compound  space group  system  functional  remark  reduction in lattice thermal conductivity at 300 K [%]  additional thermal resistivity at 300 K [m K/kW]
monoclinic Ga2O3  -  silicon on the oxygen site, 3-coordinated O site next to two Ga_tet, uncharged, Si off-site in the optimized geometry, [defect] = 1x10^20 cm^-3, orientational average  HSE06 (partly with r2SCAN force constants) + T-matrix and Boltzmann transport  the same calculation in r2SCAN missed its lab check; probably a little high, from the phonon mesh  20  16
MgO  Fm-3m  Pd on Mg's site, neutral, 2 unpaired electrons, 1e20 defects/cm³  PBEsol (partly with r2SCAN force constants) + T-matrix and Boltzmann transport  the same calculation in r2SCAN missed its lab check; leaves out scattering by the defect's spin or reorientation  24  5.8
bixbyite In2O3  Ia-3, No. 206  interstitial nitrogen, N_defect = 1e20 cm^-3, charge state +3, free-carrier scattering omitted  PBEsol (partly with r2SCAN force constants) + T-matrix and Boltzmann transport  the same calculation in r2SCAN missed its lab check on dopants that give free carriers; the defect's scattering is probably a little low; rough, as an atom is too loosely held to be harmonic  31  34
2H-AlN  -  interstitial gold, defect charge +1, conc. 1E20 cm-3, w/o free-carrier scattering, directional avg.  r2SCAN + T-matrix and Boltzmann transport  this method missed its lab check on dopants that give free carriers; the defect's scattering is probably a little low; rough, as an atom is too loosely held to be harmonic  75  8.8
cubic AlSb  F-43m, No. 216  silicon on the aluminum site, 1E20 defects/cm3 of charge -1, Si shifted off its lattice site (interstitial-like, adjacent vacancy), phonon scattering by carriers not included  PBEsol (partly with r2SCAN force constants) + T-matrix and Boltzmann transport  the same calculation in r2SCAN missed its lab check on dopants that give free carriers; the defect's scattering is probably a little low; from a small supercell, whose images affect the defect strongly  67  49
zinc-blende AlP  F-43m, No. 216  iron on the aluminum site, neutral charge state, spin moment 5 μB, defect density 1×10²⁰ cm⁻³  r2SCAN + T-matrix and Boltzmann transport  this method missed its lab check; leaves out scattering by the defect's spin or reorientation  39  6.1
B4 ZnO  -  platinum on the zinc site, neutral, 2 unpaired electrons, off-centre Pt, 1×10²⁰ cm⁻³ defects, direction-averaged  PBEsol (partly with r2SCAN force constants) + T-matrix and Boltzmann transport  the same calculation in r2SCAN missed its lab check; leaves out scattering by the defect's spin or reorientation; sensitive to a small gap between the defect's levels  54  25
3C-GaP  -  interstitial carbon, 1 × 10²⁰ cm⁻³ defects in the +1 charge state, 1 unpaired electron each, excluding scattering by free carriers  HSE06 (partly with r2SCAN force constants) + T-matrix and Boltzmann transport  the same calculation in r2SCAN missed its lab check on dopants that give free carriers; the defect's scattering is probably a little low; leaves out scattering by the defect's spin or reorientation; from a small supercell, whose images affect the defect strongly  66  17
zinc-blende GeSi  -  rhodium on the silicon site, ordered approximant, 1×10²⁶ neutral defects/m³, unpaired electrons per defect: 1  HSE06 (partly with r2SCAN force constants) + T-matrix and Boltzmann transport  the same calculation in r2SCAN missed its lab check; leaves out scattering by the defect's spin or reorientation; rough, as its electronic state depends on the k-points; the real, disordered material conducts heat much less well  80  31
α-Ge  -  substitutional tellurium, 1 × 10²⁰ cm⁻³ defects in the +1 charge state, 1 unpaired electron each, excluding scattering by free carriers  r2SCAN + T-matrix and Boltzmann transport  this method missed its lab check on dopants that give free carriers; leaves out scattering by the defect's spin or reorientation; sensitive to a small gap between the defect's levels  37  9.9
zinc-blende InAs  F-43m  Cr on In's site, charge +1, 2 unpaired electrons, no free-carrier scattering, 1e20 defects/cm³  HSE06 (partly with r2SCAN force constants) + T-matrix and Boltzmann transport  the same calculation in r2SCAN missed its lab check on dopants that give free carriers; the defect's scattering is probably a little low; leaves out scattering by the defect's spin or reorientation  38  23
cubic InP  F-43m, No. 216  interstitial aluminum, 1 × 10²⁰ cm⁻³ defects in the +2 charge state, 1 unpaired electron each, excluding scattering by free carriers  HSE06 (partly with r2SCAN force constants) + T-matrix and Boltzmann transport  the same calculation in r2SCAN missed its lab check on dopants that give free carriers; the defect's scattering is probably a little low; leaves out scattering by the defect's spin or reorientation  59  20
rhombohedral ZnInGaO4  R3m, No. 160  strontium on the indium site, ordered host, defect charge -1, defect density 1E20/cm³, carrier scattering of phonons omitted, direction-averaged  r2SCAN + T-matrix and Boltzmann transport  this method missed its lab check on dopants that give free carriers; the defect's scattering is probably a little low; the real, disordered material conducts heat much less well; probably a little high, from the phonon mesh  6.4  2.9
alpha-Al2O3  -  scandium on the aluminum site, charge state -1, 1 unpaired electron, free-carrier scattering neglected, defect concentration 1×10²⁰ cm⁻³, directionally averaged  r2SCAN + T-matrix and Boltzmann transport  this method missed its lab check on dopants that give free carriers; the defect's scattering is probably a little low; leaves out scattering by the defect's spin or reorientation  16  4.7
zinc-blende ZnTe  -  carbon on the zinc site, neutral, defect concentration 1 × 10²⁰ cm⁻³  HSE06 (partly with r2SCAN force constants) + T-matrix and Boltzmann transport  the same calculation in r2SCAN missed its lab check; from a small supercell, whose images affect the defect strongly  47  50
zinc-blende BP  -  interstitial titanium, defect charge +1, spin moment 3 μB, concentration 1·10²⁰ cm⁻³, neglecting scattering by free electrons and holes  r2SCAN + T-matrix and Boltzmann transport  this method missed its lab check on dopants that give free carriers; leaves out scattering by the defect's spin or reorientation  61  3.4